| Formula | Space group | System | Functional | Remark | E_b,p (classical, CC diagram, q = 0 before capture) [eV] | Marcus activation energy for hole capture by the defect in charge state 0 [eV] |
|---|---|---|---|---|---|---|
| alpha-quartz SiO2 | P3221 | Te on O's site, net spin 1 μB at charge +1 and 0 μB at charge 0 | HISS | such barriers missed their lab check, and real ones can be far lower | 1.85 | 1.65 |